Computed values

With rev-vdW-DF2, we obtain for gaseous Mg2(dmamp)2(acac)2 in the saturated vapor over solid Mg2(dmamp)2(acac)2 (molecular solid, P-1, 1 f.u. per primitive cell) (remark: this method missed its lab check on differences between like compounds; melting and decomposition are ignored; this method overstates metal-organics' vapor pressures, on average over tenfold; this functional's sublimation energies depend on the pseudopotentials) a mole fraction (at the temperature where the vapor pressure is 1 Torr) of 1.
With r²SCAN-D4//rev-vdW-DF2, we obtain for gaseous Co2(CO)8 in the saturated vapor over solid Co2(CO)8 (molecular crystal, space group P21/m, 4 formula units per primitive cell) (remark: the same calculation in rev-vdW-DF2 missed its lab check on differences between like compounds; melting and decomposition are ignored; this method overstates metal-organics' vapor pressures, on average over tenfold) a mole fraction (at the temperature where the vapor pressure is 1 Torr) of 1.
Calculations on gaseous Zr2F8 in the saturated vapor over solid ZrF4 (framework structure, space group P42/m, 8 formula units per primitive cell) with r²SCAN+rVV10//rev-vdW-DF2 (remark: the same calculation in rev-vdW-DF2 missed its lab check on differences between like compounds; melting and decomposition are ignored) yield a mole fraction (at the temperature where the vapor pressure is 1 Torr) of 0.00036.
Calculations on gaseous Cu2(C9H19N2O)2 in the saturated vapor over solid Cu2(C9H19N2O)2 (C9H19N2O has SMILES CCOC(=NC(C)C)[N-]C(C)C) (molecular crystal in the P21/c structure, primitive cell of 2 formula units) with r²SCAN-D4//rev-vdW-DF2 (remark: the same calculation in rev-vdW-DF2 missed its lab check on differences between like compounds; melting and decomposition are ignored; this method overstates metal-organics' vapor pressures, on average over tenfold; a very soft mode may overstate the entropy and pressure) yield a mole fraction (at the temperature where the vapor pressure is 1 Torr) of 1.
With r²SCAN-D4//rev-vdW-DF2, we obtain for gaseous Sn2C6H20O2 in the saturated vapor over solid Sn(Me)3(OH) (chain structure, space group P21, an ordered model of a disordered crystal) (remark: the same calculation in rev-vdW-DF2 missed its lab check on differences between like compounds; melting and decomposition are ignored; this method overstates metal-organics' vapor pressures, on average over tenfold) a mole fraction (at the temperature where the vapor pressure is 1 Torr) of 4.3e-07.
With r²SCAN+rVV10//rev-vdW-DF2, we obtain for gaseous AlC6H16N in the saturated vapor over solid Al2(NiPr2)2H4 (molecular crystal in the C2/c structure, primitive cell of 2 formula units) (remark: the same calculation in rev-vdW-DF2 missed its lab check on differences between like compounds; melting and decomposition are ignored; a very soft mode may overstate the entropy and pressure) a mole fraction (at the temperature where the vapor pressure is 1 Torr) of 9.3e-05.
With rev-vdW-DF2, we obtain for gaseous BeCl2 in the saturated vapor over solid BeCl2 (chain structure, space group Ibam, 2 formula units per primitive cell) (remark: this method missed its lab check on differences between like compounds; melting and decomposition are ignored; this functional's sublimation energies depend on the pseudopotentials) a mole fraction (at the temperature where the vapor pressure is 1 Torr) of 0.85.
Calculations on gaseous Cu2(C14H25N2O)2 in the saturated vapor over solid Cu2(C14H25N2O)2 (C14H25N2O has SMILES COC(=NC1CCCCC1)[N-]C1CCCCC1) (molecular crystal in the P21/c structure, primitive cell of 2 formula units) with r²SCAN-D4//rev-vdW-DF2 (remark: the same calculation in rev-vdW-DF2 missed its lab check on differences between like compounds; melting and decomposition are ignored; this method overstates metal-organics' vapor pressures, on average over tenfold; a very soft mode may overstate the entropy and pressure) yield a mole fraction (at the temperature where the vapor pressure is 1 Torr) of 1.
With r²SCAN-D4//rev-vdW-DF2, we obtain for gaseous GaC3Cl2H9OSi in the saturated vapor over solid Ga2(OSiMe3)2Cl4 (hypothetical molecular crystal, P21/c, primitive cell containing 2 f.u., structure prototype: the Al analog) (remark: the same calculation in rev-vdW-DF2 missed its lab check on differences between like compounds; melting and decomposition are ignored; this method overstates metal-organics' vapor pressures, on average over tenfold) a mole fraction (at the temperature where the vapor pressure is 1 Torr) of 3.5e-13.
With r²SCAN-D4//rev-vdW-DF2, we obtain for gaseous InBr3 in the saturated vapor over solid InBr3 (layered crystal, C2/m, 2 formula units in the primitive cell) (remark: the same calculation in rev-vdW-DF2 missed its lab check on differences between like compounds; melting and decomposition are ignored; the volume may be wrong, to judge by measurements) a mole fraction (at the temperature where the vapor pressure is 1 Torr) of 0.27.
Calculations on gaseous AlC9H19N2 in the saturated vapor over solid Al2(C7H13N2)2(Me)4 (C7H13N2 has SMILES CC(C)[N-]C1=NCCC1) (molecular crystal in the P21/c structure, primitive cell of 2 formula units) with r²SCAN+rVV10//rev-vdW-DF2 (remark: the same calculation in rev-vdW-DF2 missed its lab check on differences between like compounds; melting and decomposition are ignored) yield a mole fraction (at the temperature where the vapor pressure is 1 Torr) of 1.
Calculations on gaseous IrF5 in the saturated vapor over solid Ir4F20 (hypothetical molecular crystal, P21/c, primitive cell containing 2 f.u., structure prototype: the Rh analog) with rev-vdW-DF2 (remark: this method missed its lab check on differences between like compounds; melting and decomposition are ignored; the crystal's vibrations may need more k-points; this functional's sublimation energies depend on the pseudopotentials) yield a mole fraction (at the temperature where the vapor pressure is 1 Torr) of 9.3e-10.
Calculations on gaseous GaC5Cl2H11O2 in the saturated vapor over solid Ga2(mmp)2Cl4 (molecular crystal in the P21/c structure, primitive cell of 2 formula units) with rev-vdW-DF2 (remark: this method missed its lab check on differences between like compounds; melting and decomposition are ignored; this method overstates metal-organics' vapor pressures, on average over tenfold; this functional's sublimation energies depend on the pseudopotentials) yield a mole fraction (at the temperature where the vapor pressure is 1 Torr) of 0.050.
Calculations on gaseous Al2(C6H12NO)2(Me)4 in the saturated vapor over solid Al2(C6H12NO)2(Me)4 (C6H12NO has SMILES CC([O-])=NC(C)(C)C) (molecular crystal, space group C2) with PBE0-D4//rev-vdW-DF2 (remark: the same calculation in rev-vdW-DF2 missed its lab check on differences between like compounds; melting and decomposition are ignored; this method overstates metal-organics' vapor pressures, on average over tenfold) yield a mole fraction (at the temperature where the vapor pressure is 1 Torr) of 0.13.
With PBE0-D4//rev-vdW-DF2, we obtain for gaseous Al2(C6H11O)2Cl4 in the saturated vapor over solid Al2(C6H11O)2Cl4 (C6H11O has SMILES [O-]C1CCCCC1) (molecular solid, P-1, 1 f.u. per primitive cell) (remark: the same calculation in rev-vdW-DF2 missed its lab check on differences between like compounds; melting and decomposition are ignored; this method overstates metal-organics' vapor pressures, on average over tenfold) a mole fraction (at the temperature where the vapor pressure is 1 Torr) of 1.
With PBE0-D4//rev-vdW-DF2, we obtain for gaseous Zn2Cl4 in the saturated vapor over solid ZnCl2 (framework structure, space group Pna21, 4 formula units per primitive cell) (remark: the same calculation in rev-vdW-DF2 missed its lab check on differences between like compounds; melting and decomposition are ignored) a mole fraction (at the temperature where the vapor pressure is 1 Torr) of 0.0088.